Formula  System  Functional  Remark  Relative enthalpy at 298 K (vs. separated reactants) [kJ mol⁻¹]
product-side complex on the gas-phase ligand-exchange pathway from MoF5 + Si2H6 to MoHF4 + SiH3SiH2F  doublet  ωB97M-V//ωB97X-D3(BJ)  not checked against measurements  -67.8
an intermediate of the gas-phase ligand exchange HfCl4 + Al(N(CH3)2)3 → Hf(N(CH3)2)Cl3 + Al(N(CH3)2)2Cl  singlet, with both the old and the new bonds  PBE0-D3(BJ)//ωB97X-D3(BJ)  not checked against measurements  -191.7
reactant complex for the gas-phase reaction of MoOF4 with Si(OH)2(OSiH3)2 to form Mo(OSi(OH)(OSiH3)2)(OH)F4  singlet; second reactant: a molecular model of a geminal silanol; surface modeled: silica  ωB97M-V//ωB97X-D3(BJ)  not checked against measurements  -36.8
intermediate of the gas-phase ligand exchange Pt(MeCp)(CH3)3 + AlH3 → PtH(MeCp)(CH3)2 + AlH2(CH3)  singlet, with both the old and the new bonds  PBE0-D3(BJ)//ωB97X-D3(BJ)  not checked against measurements  -44.3
product complex of the gas-phase protolysis Ir(C2H4)2Cp + N2H4 → Ir(NH2NH)(C2H4)2 + CpH  singlet  PBE0-D3(BJ)//ωB97X-D3(BJ)  not checked against measurements  52.3
the reactant complex of the gas-phase ligand exchange MoOCl3 + SiH(CH3)3 → MoH(O)Cl2 + SiCl(CH3)3  doublet  PBE0-D3(BJ)//ωB97X-D3(BJ)  not checked against measurements  -56.6
product-side complex on the gas-phase ligand-exchange pathway from TaI5 + Zn(C2H5)2 to Ta(C2H5)I4 + Zn(C2H5)I  singlet  r²SCAN-D4//ωB97X-D3(BJ)  not checked against measurements  -105.2
intermediate species in the formation of W(HCOO)(OH)Cl2 from WO2Cl2 and HCHO by gas-phase addition  singlet, whose only reacting bonds are the old H-C and the new C-O  ωB97M-V//ωB97X-D3(BJ)  not checked against measurements; strong spin-orbit coupling is left out  -30.9
prereaction complex for the ligand exchange AlF3(g) + Zn(C2H5)2(g) → Al(C2H5)F2(g) + Zn(C2H5)F(g)  singlet  r²SCAN-D4//ωB97X-D3(BJ)  not checked against measurements  -62.1
product complex of the gas-phase ligand exchange Mo(CH2CHCH2)Cp(CO)2 + Si2H6 → MoHCp(CO)2 + CH2CHCH2SiH2SiH3  singlet  PBE0-D3(BJ)//ωB97X-D3(BJ)  not checked against measurements  -10.3
prereaction complex for the ligand exchange WCl6(g) + AlH3(g) → WHCl5(g) + AlH2Cl(g)  singlet  PBE0-D3(BJ)//ωB97X-D3(BJ)  not checked against measurements  -35.9
reactant complex of the gas-phase abstraction Ir(EtCp)(cod) + CH3 → Ir(cyclo[C(CHCH3)CHCHCHCH])(cod) + CH4  doublet; cod: 1,5-cyclooctadiene  r²SCAN-D4//ωB97X-D3(BJ)  not checked against measurements  -2.6
pre-reactive complex for WCl5 + cyclo-(CH2SiH2CH2SiH2) → W(CH2SiH2CH2SiH2Cl)Cl4 (gas phase)  doublet; second reactant: a molecular model of a carbosilane ring of two Si; surface modeled: a low-k organosilicate  r²SCAN-D4//ωB97X-D3(BJ)  not checked against measurements; strong spin-orbit coupling is left out  -32.5
the reactant complex of the gas-phase ligand exchange ScCl3 + Si2H6 → ScHCl2 + SiH3SiH2Cl  singlet  PW6B95-D3(BJ)//ωB97X-D3(BJ)  not checked against measurements  -51.0
intermediate of the gas-phase silylation Pt(CH3)2(cod) + SiH4 → Pt(SiH3)(CH3)(cod) + CH4  singlet, whose only reacting bonds are the old Pt-C and the new Pt-Si; cod: 1,5-cyclooctadiene  ωB97M-V//ωB97X-D3(BJ)  not checked against measurements  5.4
product complex of the gas-phase ligand exchange Ti(CH3)2Cp2 + AlH3 → TiH(CH3)Cp2 + AlH2(CH3)  singlet  ωB97M-V//ωB97X-D3(BJ)  not checked against measurements  -118.7